formula & space group & functional & G-modulus [GPa] & E-modulus [GPa] \\
\hline
BaCd$_2$V$_2$O$_8$ & P-3, no. 147 & r²SCAN+U & 13 & 37 \\
ThMo2Ge2C & P4/mbm & r²SCAN+rVV10 & 93 & 237 \\
BaLu$_2$Te$_4$ & Pnma, no. 62 & r²SCAN+rVV10 & 26 & 65 \\
AlSbO$_3$ & R3m, no. 160 & LDA & 65 & 167 \\